DFT results

* Ra2PrInSe5 (Cmc21): DFT-HSE06 (remark: without spin-orbit coupling) assured electron Fermi-surface complexity factor N_v*K* at the HSE06 level 1, assured electron density-of-states effective mass (HSE06) 0.26 m₀, HSE06 minimum same-k energy spacing from the lowest conduction band to the next near the conduction band minimum (up to 5 eV) 0.67 eV